Calculated properties

[B2GP-PLYP-D3(BJ)//ωB97X-D3(BJ)] gas-phase dissociative ionization e⁻ + Ni(CO)2(SMe2) → Ni(CO)2⁺ + Me2S + 2 e⁻ (remark: not checked against measurements; the double hybrid and the other functionals disagree): thermochemical threshold Eth(0 K) = 10.47 eV
[r2SCAN-D4//ωB97X-D3(BJ)] the gas-phase dissociative ionization e⁻ + GaMe2(SMe) → GaMe2⁺ + SMe + 2 e⁻ (remark: not checked against measurements): thermochemical threshold Eth(0 K) = 9.49 eV
[ωB97M-V//ωB97X-D3(BJ)] electron-impact cracking of BiOCl gas to BiO⁺ + Cl + 2e⁻ (remark: not checked against measurements): thermochemical threshold Eth(0 K) = 11.10 eV
[r2SCAN-D4//ωB97X-D3(BJ)] gas-phase dissociative electron attachment e⁻ + SnF4(PMe3) → SnF4⁻ + PMe3 (remark: not checked against measurements): thermochemical threshold Eth(0 K) = -1.03 eV
[r2SCAN-D4//ωB97X-D3(BJ)] gas-phase dissociative electron attachment e⁻ + Zr(NH2)2(NMe2)2 → Zr(NH2)2(NMe2) + NMe2⁻ (remark: not checked against measurements): thermochemical threshold Eth(0 K) = 3.06 eV
[r2SCAN-D4//ωB97X-D3(BJ)] the gas-phase dissociative ionization e⁻ + Hf(OH)3 → Hf(OH)2⁺ + OH + 2 e⁻ (remark: not checked against measurements): thermochemical threshold Eth(0 K) = 11.96 eV
[PBE0-D3(BJ)//ωB97X-D3(BJ)] the gas-phase dissociative ionization e⁻ + MoCp2Br → MoCp2⁺ + Br + 2 e⁻ (remark: not checked against measurements): thermochemical threshold Eth(0 K) = 8.75 eV
[r2SCAN-D4//ωB97X-D3(BJ)] gas-phase dissociative ionization e⁻ + MoCp(allyl) → Mo(allyl) + Cp⁺ + 2 e⁻ (remark: not checked against measurements; a ground state's spin is unsure): thermochemical threshold Eth(0 K) = 12.14 eV
[r2SCAN-D4//ωB97X-D3(BJ)] the gas-phase dissociative ionization e⁻ + MoCpCl2 → MoCpCl⁺ + Cl + 2 e⁻ (remark: not checked against measurements): thermochemical threshold Eth(0 K) = 10.51 eV
[r2SCAN-D4//ωB97X-D3(BJ)] electron-impact dissociative attachment of SiHF3 gas forming SiHF2 and F⁻ (remark: not checked against measurements): thermochemical threshold Eth(0 K) = 3.54 eV
[B2GP-PLYP-D3(BJ)//ωB97X-D3(BJ)] the gas-phase dissociative ionization e⁻ + Al(vinyl)Cl → AlCl + C2H3⁺ + 2 e⁻ (remark: not checked against measurements): thermochemical threshold Eth(0 K) = 10.41 eV
[r2SCAN-D4//ωB97X-D3(BJ)] electron-impact dissociative attachment of MoSF4 gas forming MoF4 and S⁻ (remark: not checked against measurements): thermochemical threshold Eth(0 K) = 2.12 eV
[ωB97M-V//ωB97X-D3(BJ)] gas-phase electron-impact dissociative ionization InH3(CO) + e⁻ → InH3⁺ (weakly bound complex) + CO + 2e⁻ (remark: not checked against measurements): thermochemical threshold Eth(0 K) = 9.87 eV
[PBE0-D3(BJ)//ωB97X-D3(BJ)] dissociative electron ionisation of an isolated FeOF2 molecule giving neutral FeF2, O⁺ and 2 outgoing electrons (remark: not checked against measurements; the double hybrid and the other functionals disagree): thermochemical threshold Eth(0 K) = 15.93 eV
[CCSD(T)//ωB97X-D3(BJ)] gas-phase dissociative ionization e⁻ + HfMe2 → HfMe + CH3⁺ + 2 e⁻ (remark: not checked against measurements; the spin-orbit correction may lower a closed shell slightly too much): thermochemical threshold Eth(0 K) = 12.85 eV
[ωB97M-V//ωB97X-D3(BJ)] ion-pair process e⁻ + MoCl5(AsH3) → [MoCl5]⁻ + [AsH3]⁺ + e⁻ (gas phase) (remark: not checked against measurements; far from the other functionals): thermochemical threshold Eth(0 K) = 5.73 eV
[CCSD(T)//ωB97X-D3(BJ)] gas-phase dissociative ionization e⁻ + GeMeI3 → GeI3⁺ + CH3 + 2 e⁻ (remark: not checked against measurements): thermochemical threshold Eth(0 K) = 10.56 eV
[B2GP-PLYP-D3(BJ)//ωB97X-D3(BJ)] gas-phase ion-pair formation e⁻ + MoCpBr2 → MoBr2⁻ + Cp⁺ + e⁻ (remark: not checked against measurements): thermochemical threshold Eth(0 K) = 9.64 eV
[PBE0-D3(BJ)//ωB97X-D3(BJ)] electron-impact dissociative attachment of SiFBr2 gas forming SiBr2 and F⁻ (remark: not checked against measurements): thermochemical threshold Eth(0 K) = 1.41 eV
[B2GP-PLYP-D3(BJ)//ωB97X-D3(BJ)] gas-phase dissociative attachment (e + Ni(NH2)2 → NH2 + Ni(NH2)⁻) (remark: not checked against measurements; a ground state's spin is unsure): thermochemical threshold Eth(0 K) = 2.75 eV
[CCSD(T)//ωB97X-D3(BJ)] dissociative electron attachment to gas-phase MoClBr4 yielding MoBr4⁻ + Cl (remark: not checked against measurements; some of this molecule's thresholds have a large triples correction): thermochemical threshold Eth(0 K) = -1.07 eV
[r2SCAN-D4//ωB97X-D3(BJ)] gas-phase ion-pair formation e⁻ + ZnH(SiMe3) → Zn(SiMe3)⁺ + H⁻ + e⁻ (remark: not checked against measurements): thermochemical threshold Eth(0 K) = 8.49 eV
[PBE0-D3(BJ)//ωB97X-D3(BJ)] the gas-phase dissociative ionization e⁻ + AlBr3(SMe2) → AlBr2(SMe2)⁺ + Br + 2 e⁻ (remark: not checked against measurements): thermochemical threshold Eth(0 K) = 10.42 eV
[ωB97M-V//ωB97X-D3(BJ)] gas-phase dissociative electron attachment e⁻ + GaF3(OMe2) → GaF3⁻ + Me2O (remark: not checked against measurements): thermochemical threshold Eth(0 K) = -0.56 eV